First-principles data

compound & system & method & remark & result \\
\hline
Si3Ge (P-4m2) with Mn on 2.08% of the Si sites (7.5×10²⁰ cm⁻³) & ordered alloy, periodic array of neutral dopants, site beside 2 Si and 2 Ge, at the undoped r2SCAN lattice, site symmetry mm2, no spin-orbit coupling & HSE06 on r²SCAN geometries & not checked against measurements; another form is close in energy, and other methods may prefer it; its carriers are neither clearly free nor bound & energy of the conduction valley at 0.33 of the way from Γ to Z relative to the band edge (undoped host) 0.179 eV; change on doping in the energy of the conduction valley at 0.33 of the way from Γ to Z relative to the band edge 0.002 eV \\
Si$_3$Ge:S (P-4m2, [S] = 7.5×10²⁰ cm⁻³, 6.25% of Ge sites) & ordered alloy, periodic array of neutral dopants, at the undoped r2SCAN lattice, no spin-orbit coupling & LAK on r²SCAN geometries & not checked against measurements; its carriers are neither clearly free nor bound & energy of the conduction valley at 0.33 of the way from Γ to Z relative to the band edge (undoped host) 0.156 eV \\